rev-vdW-DF2//PBE0-D3(BJ) gives the gas-phase reaction SiBr3N(CH3)2 → CH3NCH2 + SiHBr3 (remark: not checked against measurements) a reaction enthalpy at 298 K of 153.0 kJ/mol.

ωB97M-V//ωB97X-D3(BJ) gives the gas-phase reaction between IrCl3 and SiH2 yielding the insertion product Ir(SiH2Cl)Cl2 (remark: this method missed its lab check on transition metals' reaction enthalpies; strong spin-orbit coupling is left out) a reaction enthalpy at 298 K of -409.1 kJ/mol, a Gibbs energy of reaction at 100 °C and 1 bar of -353.0 kJ/mol, a Gibbs energy of reaction at 200 °C and 1 bar of -337.4 kJ/mol, a Gibbs energy of reaction at 300 °C and 1 bar of -321.7 kJ/mol and a Gibbs energy of reaction at 400 °C and 1 bar of -306.2 kJ/mol.

PBE0-D3(BJ)//ωB97X-D3(BJ) gives the gas-phase ligand exchange InCp + Al(CH3)3 → In(CH3) + Al(CH3)2Cp (remark: not checked against measurements) a reaction enthalpy at 298 K of 99.2 kJ/mol.

ωB97M-V//ωB97X-D3(BJ) gives the gas-phase reaction SiCl3(CH2CH2CH3) + Si(OSiH3)3 → SiCl2(CH2CH2CH3) + SiCl(OSiH3)3 (second reactant: a molecular model of an E′ centre, which is a threefold Si with an unpaired electron; surface modeled: silica) (remark: not checked against measurements) a reaction enthalpy at 298 K of -31.3 kJ/mol, a Gibbs energy of reaction at 100 °C and 1 bar of -33.6 kJ/mol, a Gibbs energy of reaction at 200 °C and 1 bar of -34.5 kJ/mol, a Gibbs energy of reaction at 300 °C and 1 bar of -35.4 kJ/mol and a Gibbs energy of reaction at 400 °C and 1 bar of -36.4 kJ/mol.

ωB97M-V//PBE0-D3(BJ) in PySCF gives the gas-phase reaction SbI3 + NH3 → SbI2(NH2) + HI (remark: not checked against measurements) a reaction enthalpy at 298 K of 84.1 kJ/mol.

PW6B95-D3(BJ)//ωB97X-D3(BJ) gives the protonolysis reaction AlCl3 + (CH3)2NNH2 → Al(CH3N(CH3)NH)Cl2 + HCl in the gas phase a reaction enthalpy at 298 K of 28.7 kJ/mol.

ωB97M(2)//PBE0-D3(BJ) predicts that the gas-phase reaction Zn(nBu)Cl → ZnHCl + C4H8 (C4H8: 1-butene) (remark: not checked against measurements) has a reaction enthalpy at 298 K of 104.5 kJ/mol.

PBE0-D3(BJ)//ωB97X-D3(BJ) predicts that the gas-phase insertion SiH2Cl2 + SiH2 → SiH2ClSiH2Cl has a reaction enthalpy at 298 K of -237.4 kJ/mol.

r2SCAN-D4//ωB97X-D3(BJ) gives the gas-phase reaction Hf(CH3O)(MeCp)2(CH3) + cyclo[CH2SiH2CH2SiH2] → Hf(CH2SiH2CH2SiH2CH3)(CH3O)(MeCp)2 (second reactant: a molecular model of a carbosilane ring of two Si; surface modeled: a low-k organosilicate) (remark: not checked against measurements) a reaction enthalpy at 298 K of -106.3 kJ/mol.

CCSD(T)//PBE0-D3(BJ) predicts that the gas-phase reaction Zr(NMe2)4 + HF → ZrF(NMe2)3 + HNMe2 (remark: not checked against measurements) has a reaction enthalpy at 298 K of -111.7 kJ/mol.

PW6B95-D3(BJ)//ωB97X-D3(BJ) predicts that the metathesis reaction AlCl3 + BH3 → AlHCl2 + BH2Cl in the gas phase (remark: not checked against measurements) has a reaction enthalpy at 298 K of 42.8 kJ/mol.

RPBE//PBE0-D3(BJ) gives the gas-phase reaction Al(N(CH3)2)2(acac) → Al(CH3C(O)CHC(CH2)O)(N(CH3)2) + HN(CH3)2 (acac: acetylacetonate) (remark: not checked against measurements) a reaction enthalpy at 298 K of 140.5 kJ/mol.